Computed values

| Crystal | Symmetry | Case | Functional | Remark | Result |
|---|---|---|---|---|---|
| monoclinic Ba₇In₃O₂ | P2/m | La_Ba (site 3 of 4), 1/14 substitution | vdW-DF-C09 | - | density of electronic states g(E) within roughly 0.4 eV on either side of the Fermi level 0.542 states/eV per atom |
| Cd3ZnS2Te2 | P3m1 | neutral Zn vacancy, 32-atom cell | DFT-PBEsol | doubtful | computed largest gap near E_F 0.299 eV |